DFT results

With RPBE ΔSCF on r2SCAN+rVV10 geometries, we obtain for a surface Mo atom (bonded to 10 Mo, and to N and Mo of the adsorbate; 0.1 Å above the adsorbate-free surface's top heavy atom; one of 2 alike) beside intact adsorbed Mo(NtBu)2(NMe2)2 on pristine molybdenum (110) substrate (coverage 0.65 × 10¹⁴ cm⁻²) (remark: its lab check passed, but had no case like this; at best metastable, as a reacted form is lower) a BE(Mo 3d5/2) relative to the Fermi edge with single-line experimental calibration of 227.76 eV and a Mo 3d5/2 CLS relative to the substrate component of -0.14 eV.